Computed values

[ωB97X-D3(BJ)] gaseous Rh(OMe)⁺, doublet, rearranged, cation of: methoxorhodium: Hirshfeld charge on the Rh atom = 0.69 e, Hirshfeld spin population on the Rh atom = 1.00
[ωB97X-D3(BJ)] gaseous RhMeF⁻, triplet, anion of: fluoro(methyl)rhodium: Hirshfeld charge on the Rh atom = -0.05 e, Hirshfeld charge on the methyl ligand = -0.45 e, Hirshfeld charge on the F atom = -0.50 e, Hirshfeld spin population on the Rh atom = 1.86, Hirshfeld spin population on the methyl ligand = 0.05, Hirshfeld spin population on the F atom = 0.08
[ωB97X-D3(BJ)] gaseous Rh(allyl)(CO)3⁻, doublet, rearranged, anion of: (allyl)tricarbonylrhodium: Hirshfeld charge on the Rh atom = 0.14 e, Hirshfeld spin population on the Rh atom = 0.28
[ωB97X-D3(BJ)] gaseous Rh(PH3)⁻, triplet, anion of: (phosphine)rhodium (remark: a ground state's spin is unsure; more diffuse functions might bind the anion more): Hirshfeld charge on the Rh atom = -0.78 e, Hirshfeld charge on the phosphine ligand = -0.22 e, Hirshfeld spin population on the Rh atom = 1.95, Hirshfeld spin population on the phosphine ligand = 0.05